Computed values

Compound & Space group & System & Theory & Remark & Result & experiment \\
\hline
Cs2LaBiTe4 & P2/m, monoclinic & - & DFT-r2SCAN & - & enthalpy of formation -1.25 eV per atom & - \\
Na2Au2SnPbO4 & C2 & on the lattice of Ag2Au2SnPbO4 & DFT-PBEsol & - & average nearest-neighbor distance 2.088 angstrom; average Na-site bond length (2 nearest neighbors) 2.238 angstrom & - \\
CaPdRhGe2 & I-4m2, tetragonal & - & PET-OMat-S (machine-learned potential) & - & mean atomic volume 18.7 Å³ per atom & - \\
TiRu2Pt2Al3 & P4mm & - & MACE-MPA-0 (machine-learned potential) & - & mean atomic volume 14.2 Å³ per atom & - \\
Ru2Rh & P-6m2 & - & DFT-PBEsol & - & calculated E_gap 0.00 eV & - \\
Pt2Al & Fm-3m, cubic & - & DFT-r2SCAN & - & electron-phonon coupling parameter 0.151; electronic mean free path at T = 300 K 36.41 nm & - \\
La2Rh3Pt & R-3m, rhombohedral & - & revTPSS & - & enthalpy of formation -0.76 eV per atom & - \\
CaAgCuSi2 & I-4m2, tetragonal & pressure: 6 GPa & DFT-HSE06 & without LO-TO splitting & ω_max(Γ) 485 cm⁻¹ & - \\
MgRhCu2 & P4/mmm, tetragonal & - & TM & - & enthalpy of formation -0.15 eV per atom & - \\
tetragonal Fe2B & - & pressure: 16 GPa & PBEsol+DMFT & - & calculated E_gap 0.00 eV & Fe2B (I4/mcm) at ambient pressure: band gap = 0 eV (a metal, no gap) \\
Hg3BeSeTe3 & Pmm2, orthorhombic & - & GW (G₀W₀@r2SCAN) & - & calculated E_gap 0.51 eV & - \\
Au2GeSTe2 & P3m1, trigonal & lattice fixed to that of In2GeSTe2 & DFT-PBEsol & doubtful: a control may not isolate what it is meant to, or may not be quite as described & DOS within ~0.2 eV of EF 0.493 states/eV per atom & - \\